When Bi2OS2 in P4/nmm (-1.5% biaxial strain in the (110) plane) is calculated with rVV10, the strain energy per atom is 4.864 meV atom⁻¹ and the average in-plane normal stress (+ tensile, − compressive) is -2.368 GPa.

We ran DFT-LDA on barium trisulfide in No. 41 (+2.4% uniaxial strain along [010], other dimensions held) and found that its strain energy per atom is 2.332 meV atom⁻¹ and its uniaxial stress (tension positive) is 1.510 GPa.

When rock-salt CaO in Fm-3m (-1.5% uniaxial strain along [110]) is calculated with r2SCAN meta-GGA, the strain energy per atom is 2.101 meV atom⁻¹ and the uniaxial stress (tension positive) is -3.030 GPa.

When wurtzite magnesium telluride (+3% biaxial strain in the (0001) plane) is calculated with PBEsol+D3(BJ), the strain energy per atom is 10.18 meV atom⁻¹ and the average in-plane normal stress (+ tensile, − compressive) is 1.657 GPa.

We ran DFT (PBEsol) on indium sulphide in No. 12 (+3% biaxial strain in the (001) plane, other dimensions held) and found that its strain energy per atom is 13.93 meV atom⁻¹ and its average in-plane normal stress (+ tensile, − compressive) is 3.007 GPa.

We ran r²SCAN+SOC on KNaBa₂Br₆ in No. 146 (+1.5% biaxial strain in the (0001) plane) and found that its strain energy per atom is 1.192 meV atom⁻¹ and its average in-plane normal stress (+ tensile, − compressive) is 0.325 GPa.

We ran MACE-MPA-0 (machine-learned potential) on V₂Cr₃ in No. 139 (+1% biaxial strain in the (110) plane, other dimensions held) and found that its strain energy per atom is 4.134 meV atom⁻¹ and its average in-plane normal stress (+ tensile, − compressive) is 5.259 GPa.

When Mg4ZnO5 in I4/m (+1.5% biaxial strain in the (100) plane, other dimensions held) is calculated with DFT-LDA, the strain energy per atom is 5.133 meV atom⁻¹ and the average in-plane normal stress (+ tensile, − compressive) is 5.745 GPa.

When cubic cadmium(II) sulfide in No. 216 (+4.5% shear strain between [110] and [001]) is calculated with r2SCAN meta-GGA, the strain energy per atom is 4.156 meV atom⁻¹ and the σ_shear is 1.162 GPa.

When SrAgSi₃ in No. 107 (+1.2% biaxial strain in the (110) plane) is calculated with PET-MAD-S 1.6 (machine-learned potential), the strain energy per atom is 1.783 meV atom⁻¹ and the average in-plane normal stress (+ tensile, − compressive) is 1.210 GPa.

When 4H-elemental silver (-2.4% uniaxial strain along [11-20]) is calculated with HISS (remark: doubtful), the strain energy per atom is 2.321 meV atom⁻¹.

When tetragonal SiS2 in I-42d (-1.6% biaxial strain in the (100) plane) is calculated with SG4, the strain energy per atom is 2.741 meV atom⁻¹ and the average in-plane normal stress (+ tensile, − compressive) is -1.220 GPa.

When RbNbSe₃ in No. 36 (+1% biaxial strain in the (001) plane) is calculated with DFT (PBEsol), the strain energy per atom is 0.705 meV atom⁻¹ and the average in-plane normal stress (+ tensile, − compressive) is 0.385 GPa.

When Pd₂Ag₂Al in No. 139 (+1.5% shear strain between [100] and [001]) is calculated with EAM (force field) (remark: doubtful: it relaxed to a cell whose proportions differ from the given one's by over 8%), the strain energy per atom is 0.605 meV atom⁻¹ and the σ_shear is 0.801 GPa.

When CsKZrF₆ in No. 149 (-1.5% biaxial strain in the (10-10) plane) is calculated with DFT-LDA, the strain energy per atom is 0.588 meV atom⁻¹ and the average in-plane normal stress (+ tensile, − compressive) is -0.304 GPa.

When Sc₂TeSe₃ in No. 1 (-1.5% biaxial strain in the (010) plane) is calculated with DFT (PBEsol), the strain energy per atom is 2.415 meV atom⁻¹ and the average in-plane normal stress (+ tensile, − compressive) is -1.037 GPa.